Simulation summary

HSE06 run on cadmium orthogermanate (space group I-42m) finished: lowest optical phonon at the zone centre (negative if imaginary) = 92.16 cm⁻¹
LDA run on Na2PbSe2 (space group P-3m1) finished: theoretical band gap = 1.26 eV
r2SCAN+D3(BJ) run on Mo3S3SeTe2 (space group Cm) finished: mean electron mass = 0.76 m_e
r2SCAN+SOC run on Au5Cu (space group P-62m) finished: density of states within about 0.2 eV of the Fermi level = 0.297 states/eV per atom
PET-MAD-S 1.6 (machine-learned potential) run on Sr5SeS3Te (space group Cm) finished: transverse speed of sound in a polycrystal = 2.717 km/s, elastic Debye temperature = 288.0 K
rVV10 run on tin disulfide (space group R-3m), (0001) biaxial strain, ε = -1.6% finished: volume = 23.2 Å³/atom
HSE12s run on PdRh2Zn3 (space group P4/mmm), (100) biaxial strain, ε = +1% finished: volume = 13.7 Å³/atom
MACE-MPA-0 (machine-learned potential) run on Li2Na2O4Zr (space group C2/m) (remark: without LO-TO splitting) finished: top optical phonon = 574 cm-1
PET-MAD-S 1.6 (machine-learned potential) run on Ru3Si2Zn (space group P4/mmm) finished: shear modulus (Hill average) = 110.3 GPa, Young's modulus (Hill average) = 282.0 GPa, elastic constant C11 = 380.9 GPa, elastic constant C12 = 143.4 GPa, elastic constant C13 = 126.8 GPa, elastic constant C33 = 351.8 GPa
rev-vdW-DF2 run on AlGa4P2Sb3 (space group Cm) (remark: doubtful: it includes the strain energy of another functional's geometry) finished: energy of formation = -0.23 eV/atom
HSEsol run on CdMg3Zn (space group Imm2), pressurized to 2 GPa finished: theoretical band gap = 0.00 eV
r2SCAN+D3(BJ) run on Cu2Sn2Sr (space group C2/m) finished: theoretical band gap = 0.00 eV